First-principles data

Q: What does r2SCAN give for the (O_i + Hf_Y) complex in cubic Y2O3 (charge -1, on the Y site with 6 O at 2.25 to 2.33 Å, atom: Y with 7 O at 2.24 to 2.46 Å, 2.3 Å from the defect)?
A: The QTAIM atomic charge of Y in the ground state is 2.22 e and the shift in the QTAIM atomic charge of Y from its value in the defect-free crystal is 0.02 e.